Computed values

hexagonal B₂In₅Pt₆ (No. 189) / r²SCAN / perceptual lightness L* 76 / a* coordinate in CIELAB color space -1 / yellowness (b*) -3 / C* value in CIELAB color space 3
Sr2Ca5Sn3N2 (Cmmm) / r²SCAN / perceptual lightness L* 69 / a* coordinate in CIELAB color space 2 / yellowness (b*) -2 / C* value in CIELAB color space 3
tetragonal CrPtRhV (No. 119) / r²SCAN / perceptual lightness L* 82 / a* coordinate in CIELAB color space 2 / yellowness (b*) -4 / C* value in CIELAB color space 4
tetragonal LaP₂Pd₄ (No. 136) / r²SCAN / perceptual lightness L* 75 / a* coordinate in CIELAB color space 3 / yellowness (b*) 0.00 / C* value in CIELAB color space 3
hexagonal CuGe (No. 194) / r²SCAN / perceptual lightness L* 93 / a* coordinate in CIELAB color space -1 / yellowness (b*) 0.00 / C* value in CIELAB color space 1
tetragonal Bi₂LaNi (No. 129) / r2SCAN+rVV10 / perceptual lightness L* 76 / a* coordinate in CIELAB color space -2 / yellowness (b*) 10 / C* value in CIELAB color space 10
orthorhombic AgGa₄PdSc₂ (No. 38) / r²SCAN / perceptual lightness L* 79 / a* coordinate in CIELAB color space 0.00 / yellowness (b*) 3 / C* value in CIELAB color space 3
tetragonal CePd₂Si₂ (No. 139) / r²SCAN / perceptual lightness L* 79 / a* coordinate in CIELAB color space 1 / yellowness (b*) 21 / C* value in CIELAB color space 21
rhombohedral Ca₂Zn₇ (No. 166) / r²SCAN / perceptual lightness L* 84 / a* coordinate in CIELAB color space 4 / yellowness (b*) 0.00 / C* value in CIELAB color space 4
rhombohedral Ru₄Ti₃Zn (No. 166) / r²SCAN / perceptual lightness L* 81 / a* coordinate in CIELAB color space 0.00 / yellowness (b*) -2 / C* value in CIELAB color space 2
cubic Mn₂Ta (No. 227) / r²SCAN / perceptual lightness L* 81 / a* coordinate in CIELAB color space 0.00 / yellowness (b*) 0.00 / C* value in CIELAB color space 0.00
orthorhombic La₂NiRh₂Si₃ (No. 38) / r²SCAN / perceptual lightness L* 74 / a* coordinate in CIELAB color space 0.00 / yellowness (b*) 2 / C* value in CIELAB color space 2
Sr4Pt9Al13 (P-6m2) / r²SCAN / perceptual lightness L* 84 / a* coordinate in CIELAB color space -1 / yellowness (b*) 6 / C* value in CIELAB color space 6
Ba2IrPdAl4 (Amm2) / r²SCAN / perceptual lightness L* 73 / a* coordinate in CIELAB color space 4 / yellowness (b*) 10 / C* value in CIELAB color space 11
SmNi2B2 (C2/c) / r²SCAN / perceptual lightness L* 77 / a* coordinate in CIELAB color space -2 / yellowness (b*) 5 / C* value in CIELAB color space 6
Ti2NiPdCu2Al2 (P-4m2) / r²SCAN / perceptual lightness L* 72 / a* coordinate in CIELAB color space 2 / yellowness (b*) 3 / C* value in CIELAB color space 3
Zr5InSb3 (P63/mcm) / r²SCAN / perceptual lightness L* 77 / a* coordinate in CIELAB color space 2 / yellowness (b*) 6 / C* value in CIELAB color space 7
rhombohedral CaMo₆Te₈ (No. 148) / r2SCAN+rVV10 / perceptual lightness L* 71 / a* coordinate in CIELAB color space 3 / yellowness (b*) -2 / C* value in CIELAB color space 4
rhombohedral Cu₂LaZn (No. 166) / r²SCAN / perceptual lightness L* 80 / a* coordinate in CIELAB color space 3 / yellowness (b*) 6 / C* value in CIELAB color space 6
tetragonal GaSbZr₄ (No. 124) / r²SCAN / perceptual lightness L* 77 / a* coordinate in CIELAB color space -2 / yellowness (b*) 5 / C* value in CIELAB color space 5
Fe5Pt4 (I4/mmm) / r²SCAN / perceptual lightness L* 82 / a* coordinate in CIELAB color space 1 / yellowness (b*) -1 / C* value in CIELAB color space 1
orthorhombic NbNiV (No. 38) / r²SCAN / perceptual lightness L* 82 / a* coordinate in CIELAB color space 1 / yellowness (b*) 0.00 / C* value in CIELAB color space 1
tetragonal Cu₄LaZn₂ (No. 139) / r²SCAN / perceptual lightness L* 81 / a* coordinate in CIELAB color space 4 / yellowness (b*) 3 / C* value in CIELAB color space 6
Ti2Pd3 (Cmcm) / r²SCAN / perceptual lightness L* 75 / a* coordinate in CIELAB color space -3 / yellowness (b*) 1 / C* value in CIELAB color space 3